W4CoNi intermetallic (space group R-3m, No. 166) / DFT-LDA / density of states within about 0.2 eV of the Fermi energy 1.265 states/eV per atom / maximum site-projected spin moment 0.000 Bohr magnetons
YCd3 (space group Fm-3m), at 2 GPa / DFT (PBEsol) / density of states within about 0.2 eV of the Fermi energy 0.314 states/eV per atom / mean Fermi speed 8.485 10⁵ m/s
Ti2Au3In3 intermetallic (space group Amm2, No. 38) / DFT (PBE) / density of states within about 0.2 eV of the Fermi energy 0.650 states/eV per atom
Au2In intermetallic (space group P6_3/mmc, No. 194) / optB88-vdW (remark: doubtful: it includes the strain energy of another functional's geometry) / ΔHf -0.09 eV per atom
FeCoB2 (space group P21/m) / PET-OMat-S (machine-learned potential) / V/N 7.8 Å³/atom
Zn3Pt3Si2 (space group Pmmm), at 8 GPa / MACE-MPA-0 (machine-learned potential) / V/N 13.7 Å³/atom
indium gallium aluminum nitride In2Ga3AlN6 (space group Cm, No. 8) / MACE-MPA-0+D3(BJ) (machine-learned potential) (remark: without LO-TO splitting) / ω_max(Γ) 705 cm⁻¹
SnSiWO6 (space group R3, No. 146) / PET-OMat-S (machine-learned potential) / V/N 13.5 Å³/atom
Mn2FeNi3 intermetallic (space group Pmmm, No. 47) / DFT (PBEsol) / magnetic moment per atom 1.07 μ_B/atom
indium aluminum oxide InAlO3 (space group R-3c, No. 167), on the lattice of YAlO3 / DFT (PBEsol) / calculated lowest direct bandgap 1.869 eV
FeRuCo3Ni3 (space group P-4m2), +2% uniaxial strain along [100] / DFT (PBE) / density of states within about 0.2 eV of the Fermi energy 1.151 states/eV per atom / near-EF spin polarization -18.29 % / maximum site-projected spin moment 2.749 Bohr magnetons / total energy per atom referenced to zero strain 1.988 meV/atom / uniaxial normal stress (compression negative) 3.067 GPa
ordered Sn0.75Ge0.25O2 (space group Cmmm, No. 65), -1% uniaxial strain along [001] / PET-MAD-S 1.6 (machine-learned potential) / V/N 11.3 Å³/atom